| compound | system | method | remark | result |
|---|---|---|---|---|
| methylated amorphous SiO2 (a model of SiOCH), with 2.8 Si-CH3 and 1.4 OH per nm² | reaction MoF6 → MoF5* + F* (opening one of the surface's Si-O bonds), 1.45 nm² cell | HSE06-D3(BJ)//r2SCAN+rVV10 | r2SCAN+rVV10 missed its lab check on barriers; one patch of a glass that a learned potential made; the slab may have a lower form | reaction barrier from the adsorbed state 1.10 eV; transition-state energy relative to the separated reactants 0.54 eV |
| stepped H-covered Si(001)-(2×1) with SB steps of the nonrebonded type | reaction Si3H8(g) + H* → SiH3* + Si2H6(g) (exchange with a surface group; the molecule's Si atom gives one of its own H atoms to the leaving group, and takes the surface's) at a surface Si atom at a step's edge, 4.73 nm² slab cell | rev-vdW-DF2//r2SCAN+rVV10 | not checked against measurements | energy barrier measured from the adsorbed state 1.53 eV; transition-state energy relative to the separated reactants 1.16 eV; activation energy of the reverse reaction starting from the adsorbed products 1.53 eV; energetic span of the reaction path, desorption included (largest rise from any state to a later one) 1.54 eV |